{"formula": "interstitial C at the θ-CuAl₂ (112)[11̄0] symmetric tilt grain boundary", "case": "1.21 at/nm² of solute", "xc": "GGA-PBEsol", "remark": "not checked against measurements; may include another fault beside the boundary; a lower structure may exist", "segregation energy from the same sort of site in bulk CuAl2 (negative if bound) (most stable site) [eV]": -0.31}